First-principles data

GGA-PBE run on orthorhombic ZrTiNbN3 [Imm2], (010) facet, 8.9 Å thick layer finished: mean nearest-neighbour (NN) spacing = 2.144 angstrom, slab thickness between the outermost nuclei = 6.844 angstrom, smallest interatomic separation = 2.087 angstrom
revPBE run on monoclinic TaNbO5 [Pm], Zr on the Ta site (Zr_Ta), 1 out of 4 finished: theoretical largest gap near EF = 1.604 eV, theoretical occupied-unoccupied gap = 0.000 eV
HSE06@PBE run on trigonal MgI2O6 [P3] finished: theoretical largest gap near EF = 4.609 eV, theoretical occupied-unoccupied gap = 4.609 eV
PBE+D3(BJ) run on CuCl [P42/ncm], sheet, 2 layers finished: electron affinity χ = 3.4 eV